DFT results

| Formula | Symmetry | System | Method | Remark | Result |
|---|---|---|---|---|---|
| BiSeBr | P21/m | - | r²SCAN+D3(BJ) | - | volume per atom 32.0 Å3/atom |
| MoCo4Al5 | P4/mmm | +2.4% biaxial strain in the (001) plane, other dimensions held | DFT (r2SCAN) | - | nearest-neighbor distance averaged over all atoms 2.508 Å; shortest bond length from Co to its first coordination sphere 2.463 Å; longest Co–neighbour distance in the first coordination sphere 2.492 Å |
| Li2BaSnSTeSe2 | Cm | - | DFT (PBEsol) | - | calculated VBM–CBM gap 1.23 eV |
| MgY2Ni4Ge3 | P-4m2 | - | PET-OMat-S (machine-learned potential) | without LO-TO splitting | highest Γ-point phonon frequency 316 1/cm |
| SrGeF6 | Fm-3m | - | DFT (PBEsol) | - | calculated VBM–CBM gap 6.16 eV |
| Sr2ZrO2Se2 | I4/mmm | - | SevenNet-0 (machine-learned potential) | - | lowest zone-centre optic mode frequency (negative when imaginary) 56.59 1/cm |
| RbYBiH | R3m | - | TASK | - | electron band mass 1.50 m0 |
| Pb2MgSn3S6 | C2/m | - | DFT (PBEsol) | doubtful: the gap is so narrow that the bands may be inverted | electron band mass 0.14 m0 |
| La2CdSi2 | C2/m | - | vdW-DF-cx | - | electronic density of states near the Fermi level (within about 0.2 eV) 0.444 states/eV per atom |
| MgCo2 | Fd-3m | FM configuration | WC | - | volume per atom 12.9 Å3/atom |
| Mn2Pd8Ga | C2/m | - | DFT (PBEsol) | not the ground state | E_f -0.27 eV per atom |
| V3PdCu | I4mm | -1.5% biaxial strain parallel to (001) | DFT (r2SCAN) | - | strain perpendicular to the (001) plane 1.905 % |
| cubic CaSiO3 perovskite | Pm-3m | - | LMBJ | - | calculated Eg^dir 6.481 eV |
| MgTiSi2O7 | C2 | - | DFT (r2SCAN) | - | median photon energy hν for optical transitions 9.417 eV |
| InGa3Te2Se2 | Cm | ε_[010] = -1%, uniaxial | PET-OMat-S+D3(BJ) (machine-learned potential) | - | volume per atom 28.3 Å3/atom |
| Co4ZnGaN2 | P-6m2 | - | hybrid DFT (HSE06) | - | electronic density of states near the Fermi level (within about 0.2 eV) 0.188 states/eV per atom |